{"formula": "CdBi2", "sg": "Pnnm", "xc": "r2SCAN+rVV10", "ΔH_f [eV/atom]": 0.08}
{"formula": "orthorhombic Cu1 K1 S4 Y2", "sg": "No. 63", "xc": "r2SCAN+rVV10, without spin-orbit coupling, averaged at 300 K, over all directions", "⟨m_h*⟩ [mₑ]": 0.93}
{"formula": "tetragonal Ba1 La2 O5 Zn1", "sg": "No. 140", "xc": "py-sc-fermi, on r2SCAN's energies with HSE06's band edges", "remark": "or more", "electron chemical potential at 700 K measured from the top of the valence band [eV]": 1.10}
{"formula": "Ti5VRh6", "sg": "Immm", "xc": "DFT-LDA", "compression modulus [GPa]": 232}
{"formula": "monoclinic Mn2 O7 P1 V1", "sg": "No. 8", "xc": "r2SCAN+U", "mean atomic volume [Å³ per atom]": 12.1}
{"formula": "tetragonal N1 Ti1 V1", "sg": "No. 129", "xc": "r2SCAN meta-GGA", "room-temperature resistivity [micro-ohm cm]": 16.0}
{"formula": "orthorhombic Co1 Sc1 Si1(1 0 1)", "sg": "No. 62", "xc": "r2SCAN meta-GGA", "γ_surf [J m-2]": 1.58}
{"formula": "tetragonal In2 Si1 Te1", "sg": "No. 122", "xc": "r2SCAN+rVV10", "mean atomic volume [Å³ per atom]": 31.5}
{"formula": "KAu2Zn2", "sg": "I4/mmm", "case": "(116) surface", "xc": "r2SCAN+rVV10", "WF [eV]": 3.38}
{"formula": "ScSbTe3", "sg": "R3m", "case": "neutral Sb vacancy", "xc": "r2SCAN+rVV10", "vacancy-induced Δμ_tot [Bohr magnetons]": 0.00}
{"formula": "orthorhombic S3 Sr1 Te1", "sg": "No. 33", "xc": "r2SCAN+rVV10, without spin-orbit coupling, averaged at 300 K, over all directions", "⟨m_h*⟩ [mₑ]": 0.51}
{"formula": "Mg2HgCdSe4", "sg": "I-42m", "case": "(001) surface", "xc": "band alignment in G0W0 (on r2SCAN's bands)", "G₀W₀ ionisation potential (IP) [eV]": 6.97, "one-shot GW electron affinity at the most stable facet [eV]": 4.59}